{"formula": "Cd2YPO6", "sg": "R-3, no. 148", "xc": "SevenNet-0 (machine-learned potential)", "remark": "without LO-TO splitting", "highest optical phonon frequency at Γ [cm⁻¹]": 767}
{"formula": "Sr2MgZr3N6", "sg": "C2/m", "xc": "SCAN", "remark": "doubtful: it includes the strain energy of another functional's geometry", "SrZrN2–MgZrN2 mixing energy (R-3m endmembers as reference) [meV/atom]": 74.26}
{"formula": "ZnTa3B8", "sg": "P6/mmm", "case": "on the lattice of MgTa3B8", "xc": "PBEsol", "average DOS within approximately ±0.4 eV of the Fermi level [states/eV per atom]": 0.230}
{"formula": "RuTaAs", "sg": "F-43m, no. 216", "case": "+3% biaxial strain in the (111) plane", "xc": "PBEsol on HSE06 bands + spin-orbit coupling", "directionally averaged electron mobility at 300 K [cm²/Vs]": 507.4, "average in-plane electron mobility at 300 K (strain plane) [cm²/Vs]": 582.2, "out-of-plane component of the electron mobility μn under in-plane strain (300 K) [cm²/Vs]": 358.0, "direction-averaged hole drift mobility at 300 K [cm²/Vs]": 128.5, "μh (strain-plane average, 300 K) [cm²/Vs]": 124.6, "mobility of holes along the normal to the strained plane at T = 300 K [cm²/Vs]": 136.3}
{"formula": "BiZnZr", "sg": "I4/mmm, no. 139", "xc": "optB88-vdW", "average DOS within approximately ±0.2 eV of the Fermi level [states/eV per atom]": 0.520}
{"formula": "Ti2Si", "sg": "Immm, no. 71", "xc": "rSCAN", "average DOS within approximately ±0.2 eV of the Fermi level [states/eV per atom]": 0.639, "mean magnitude of the group velocity on the Fermi surface [10⁵ m/s]": 2.903}
{"formula": "ordered Cd0.25Zn0.75Se", "sg": "P-4m2, no. 115", "case": "+1.5% biaxial strain in the (110) plane", "xc": "r2SCAN", "strain energy Es [meV/atom]": 2.307, "mean in-plane stress σ∥ (positive = tensile) [GPa]": 1.005}
{"formula": "Ti2TaAu", "sg": "Ama2", "case": "on the lattice of Ti2VAu", "xc": "PBEsol", "remark": "doubtful: the average over energy may be far from the value at the Fermi level itself, and can even change the other way", "average DOS within approximately ±0.2 eV of the Fermi level [states/eV per atom]": 0.627}
{"formula": "GaCoPdTi", "sg": "F-43m, no. 216", "xc": "HSE06", "total magnetic moment per atom [Bohr magnetons per atom]": 0.5}
{"formula": "Rh4CdMg3Ge2", "sg": "Cm, no. 8", "xc": "PBEsol", "transverse wave speed cT in a polycrystalline solid [km s⁻¹]": 2.475, "Debye temperature from elastic wave velocities [K]": 322.3}
{"formula": "Ba2NiPdO6", "sg": "P-3m1", "xc": "PBEsol", "remark": "doubtful", "average electronic part of the relative permittivity": 6.118, "mean long-wavelength refractive index": 2.474}
{"formula": "ordered GaTe0.5Se0.5", "sg": "P-6m2, no. 187", "xc": "rVV10", "G_Hill [GPa]": 16.77, "E_VRH [GPa]": 42.23, "C11 [GPa]": 74.30, "C12 [GPa]": 22.06, "C13 [GPa]": 13.09, "C33 [GPa]": 36.48}